Simulation summary

Cd2SiO4 (space group Pnma), (210) surface by DFT (r2SCAN) -> surface energy σ 0.69 J/m²
Al2Sn2O7 (space group C2/c) by derived from HSE06, and from the study of self-trapping (r²SCAN, with the carrier's self-interaction removed), with any spin-orbit correction -> calculated energy gap, corrected for any spin-orbit coupling, minus the depth of the self-trapped hole (STH) state measured from the VBM 1.93 eV
cubic TaNb<sub>6</sub>In (space group Pm-3, No. 200), (111)-oriented surface by DFT (r2SCAN) -> surface energy σ 2.41 J/m²
tetragonal BaTiO<sub>3</sub> (space group P4mm, No. 99), ion: Cu, by: interstitial, directions: 1 by a learned potential (on structures that it relaxed and DFT didn't) -> ML-potential diffusion barrier for interstitial copper along the most favourable path 0.927 eV
trigonal AgVTeO<sub>6</sub> (space group P-31c, No. 163) by r²SCAN+U -> volume per atom 12.6 A^3/atom
orthorhombic Ba<sub>3</sub>Pd<sub>2</sub>Bi<sub>3</sub> (space group Cmcm, No. 63) by r²SCAN+rVV10 -> volume per atom 31.4 A^3/atom
monoclinic Pr<sub>3</sub>CoC<sub>4</sub> (space group C2/m, No. 12) by DFT (r2SCAN) -> calculated density 6.68 g/cm3, energy relative to competing phases 8 meV atom⁻¹, total DOS at the Fermi energy 0.17 per eV per atom
LiMg2Ag2 (space group Cmcm), (151) surface by DFT (r2SCAN) -> work function φ 3.84 eV